Simulation summary

bare Ru(0001) vs. methylated a-SiO₂ as a SiOCH model (2.8 nm⁻² Si-CH₃, 1.4 nm⁻² OH), initial uptake of bis(ethylcyclopentadienyl)ruthenium after the inhibitor iodoethane (100 Pa; a layer with a one-molecule gap in each cell wherever it stays), p_precursor = 10 Pa by transition-state theory on rev-vdW-DF2//r2SCAN+rVV10 (no better than guessing on published processes) (remark: this method missed its lab check on sticking probabilities; first steps on ideal surfaces, not a film's selectivity; one patch of a glass that a learned potential made; the limits are for a further step that takes 1 s or no time; the slab may have a lower form; this approach missed its lab check on selectivity; uptake on Ru(0001) may be too high; uptake on SiOCH may be too high) => lower limit of log10 of the uptake rate on Ru(0001) over that on SiOCH (150 °C) 19.1, upper limit of log10 of the uptake rate on Ru(0001) over that on SiOCH (150 °C) 22.0